{"compound": "amorphous ternary oxide containing gallium and zinc in a mole ratio of 1 to 1", "system": "O atom (neighbours Ga at 1.83 Å (which has 4 O), Zn at 1.88 Å (3 O), Zn at 2.02 Å (4 O); 2.81 Å from the defect) at an O vacancy (charge +1; the missing O was bonded to 2 Ga and 1 Zn; nearest metals Zn at 1.5 Å, Ga at 1.8 Å, Ga at 3.0 Å, Ga at 3.1 Å and Ga at 3.3 Å)", "method": "r2SCAN", "remark": "a learned potential made the glass; this form is never the stable one in HSE06", "Ns↑ − Ns↓ in the atom's PAW sphere [electrons]": 0.010, "spin-up minus spin-down p occupancy of the atom's PAW sphere [electrons]": 0.095}
{"compound": "a-InGaZnO4 model prepared by cooling at 3 K/ps", "system": "H atom (neighbours Zn at 1.81 Å (which has 4 O), Zn at 1.94 Å (4 O); nearest O at 2.32 and 2.58 Å) with the most spin in its sphere at interstitial H (charge 0; as H on metal; nearest metals Zn at 1.8 Å, Zn at 1.9 Å, Ga at 2.5 Å, Zn at 2.8 Å and Ga at 3.2 Å)", "method": "LAK on r²SCAN geometries", "remark": "a learned potential made the glass; the structure isn't a minimum in HSE06; this form is never the stable one in HSE06", "Ns↑ − Ns↓ in the atom's PAW sphere [electrons]": 0.200}
{"compound": "amorphous Ga-Zn oxide (Ga:Zn = 2:1)", "system": "Ga atom (neighbours O at 1.81, 1.85, 1.88 and 1.94 Å; nearest metal Ga at 2.79 Å; 4.61 Å from the defect) at an O vacancy holding one H (charge 0; as H on metal; the missing O was bonded to 2 Ga and 1 Zn; nearest metals Zn at 1.9 Å, Ga at 2.0 Å, Ga at 2.5 Å, Ga at 2.7 Å and Ga at 3.2 Å)", "method": "HSE06 on r²SCAN geometries", "remark": "a learned potential made the glass; this form is never the stable one in HSE06", "Ns↑ − Ns↓ in the atom's PAW sphere [electrons]": 0.001, "spin-up minus spin-down p occupancy of the atom's PAW sphere [electrons]": 0.000, "spin-up minus spin-down d occupation in the atom's PAW sphere [electrons]": 0.001}
{"compound": "amorphous In-Ga-Zn-O (In:Ga:Zn = 1:2:1)", "system": "Zn atom (neighbours O at 1.93, 1.97, 2.06 and 2.19 Å; H at 1.72 Å; nearest metal Ga at 2.93 Å; 1.72 Å from the defect) at interstitial H (charge 0; as H on metal; nearest metals Zn at 1.7 Å, Ga at 2.3 Å, Ga at 2.6 Å, Ga at 2.9 Å and Ga at 3.0 Å)", "method": "HSE06 on r²SCAN geometries", "remark": "a learned potential made the glass; this form is never the stable one in HSE06", "Ns↑ − Ns↓ in the atom's PAW sphere [electrons]": -0.007, "spin-up minus spin-down p occupancy of the atom's PAW sphere [electrons]": 0.012, "spin-up minus spin-down d occupation in the atom's PAW sphere [electrons]": 0.065}
{"compound": "amorphous Ga2O3", "system": "O atom (neighbours Ga at 1.83 Å (which has 4 O), Ga at 1.87 Å (4 O), Ga at 1.90 Å (4 O); 2.7 Å from the defect) at interstitial H (charge 0; as a hydroxyl; nearest metals Ga at 2.1 Å, Ga at 2.5 Å, Ga at 2.6 Å, Ga at 3.0 Å and Ga at 3.0 Å)", "method": "LAK on r²SCAN geometries", "remark": "a learned potential made the glass; it may ionize in a larger cell; this form is never the stable one in HSE06", "Ns↑ − Ns↓ in the atom's PAW sphere [electrons]": 0.011, "spin-up minus spin-down p occupancy of the atom's PAW sphere [electrons]": 0.049}
{"compound": "amorphous ternary oxide containing gallium and zinc in a mole ratio of 1 to 5", "system": "Zn atom (neighbours O at 1.88 and 1.92 Å; nearest metal Zn at 2.70 Å; 1.5 Å from the defect) with the most spin in its sphere at an O vacancy (charge +1; the missing O was bonded to 1 Ga and 2 Zn; nearest metals Zn at 1.5 Å, Zn at 1.8 Å, Ga at 2.9 Å, Zn at 3.0 Å and Zn at 3.5 Å)", "method": "LAK on r²SCAN geometries", "remark": "a learned potential made the glass; it may ionize in a larger cell; this form is never the stable one in HSE06", "Ns↑ − Ns↓ in the atom's PAW sphere [electrons]": 0.109, "spin-up minus spin-down p occupancy of the atom's PAW sphere [electrons]": 0.064, "spin-up minus spin-down d occupation in the atom's PAW sphere [electrons]": -0.002}
{"compound": "amorphous ternary oxide containing indium and zinc in a mole ratio of 1 to 3", "system": "Zn atom (neighbours O at 1.89, 1.96 and 2.01 Å; nearest metal In at 2.86 Å; 2.28 Å from the defect) at an O vacancy (charge +1; the missing O was bonded to 4 Zn; nearest metals Zn at 1.9 Å, Zn at 2.1 Å, Zn at 2.3 Å, Zn at 2.4 Å and Zn at 3.4 Å)", "method": "LAK on r²SCAN geometries", "remark": "a learned potential made the glass; the structure isn't a minimum in HSE06; it may ionize in a larger cell; this form is never the stable one in HSE06", "Ns↑ − Ns↓ in the atom's PAW sphere [electrons]": 0.004, "spin-up minus spin-down p occupancy of the atom's PAW sphere [electrons]": 0.011, "spin-up minus spin-down d occupation in the atom's PAW sphere [electrons]": 0.010}